Computed values

## TiN(111) with a complete O monolayer at the would-be N positions and 1/3 ML of H bound to O, F atom (in F2N; bonded to N; accepting an H bond from O) of reacted NF3 (split into F2N (on Ti) and F (on Ti)), θ = 1.08 nm⁻²
r²SCAN+rVV10 results
remark: an idealized termination; other products may be lower
bond length d(F-N): 1.41 Å
d(H···A) of the H-bond accepted from O: 1.75 Å
height along the surface normal, measured from the adsorbate-free slab's topmost heavy atom: 2.6 Å